Crystal & Space group & System & Functional & Energy of cleavage [J m⁻²] \\
\hline
monoclinic ordered ZrSe$_{1.5}$Te$_{0.5}$ & C2/m & two-dimensional crystal, 1L & HSE06+D3 & 0.23 \\
monoclinic AsP & C2/m & two-dimensional crystal, 1L & rVV10 & 0.35 \\